[ωB97X-D3(BJ)] gaseous MoCpF2⁻, triplet, anion of: (cyclopentadienyl)difluoromolybdenum: ∠F–Mo–F = 89 degrees